## Na2LiRhCl6 in R3, No. 146, uniaxial strain ε = -0.8% along [0001]
r2SCAN results
unit-cell parameter a: 6.446 Å
lattice constant c: 19.59 Å
mass density: 2.604 g cm⁻³
mean distance to the closest neighbouring atom: 2.456 Å
minimum first-shell distance around Cl: 2.365 Å
maximum first-shell bond length around chlorine: 2.813 Å

## Cs2Sr2PBi in P4mm, No. 99, biaxially strained by -1.5% in the (100) plane
mBEEF results
strain energy Es: 2.825 meV per atom
average in-plane stress (σxx + σyy)/2 (tensile > 0): -0.595 GPa

## V4C2SSe in P-6m2
PBEsol results
bulk modulus B: 208 GPa

## HgZnCdSe3 in Cc, No. 9
PET-OMat-S (machine-learned potential) results
shear modulus (VRH average): 18.28 GPa
VRH Young's modulus: 48.45 GPa
maximum zone-centre vibrational frequency of the computational cell: 194.3 1/cm
E_mix (ref. HgZn2Se3 and HgCd2Se3, both Cc): 2.016 meV per atom
Poisson's ratio (Voigt–Reuss–Hill average): 0.325
longitudinal sound velocity vl (polycrystalline): 3.399 km s⁻¹

## TiNiRu5 in P4/mmm, No. 123
HSE06 results
V/N: 14.0 Å³/atom

## Sr3SbBr3 in Pm-3m, No. 221
SG4 results
bulk modulus B: 28 GPa

## Ga3PAsSb in C2221, on the lattice of Al3PAsSb
HSE06 results
computed smallest direct gap: 1.285 eV

## GaAl4BP6 in Cm, No. 8
PBEsol+D3(BJ) results
hole effective mass mh* harmonically averaged over directions: 0.371 m_0